Compound, Symmetry, System, Theory, Remark, Result
Sn2CN4, "Aea2, no. 41", under uniaxial strain of +2.4% in the [001] direction, DD-RSH-CAM, -, computed minimum direct band gap 3.806 eV
HfTi2Al4, I4/mmm, -, PET-MAD-S 1.6 (machine-learned potential), -, lowest optical-branch frequency at the BZ center (negative for an imaginary mode) 118.1 cm-1
In2ScN3, "Immm, no. 71", -, DFT (r2SCAN), without LO-TO splitting, maximum zone-center phonon frequency (no LO-TO splitting) 534 cm-1
Mn2NiPt9, P-3m1, +1.6% biaxial strain in the (0001) plane, DFT (r2SCAN), without LO-TO splitting, maximum zone-center phonon frequency (no LO-TO splitting) 212 cm-1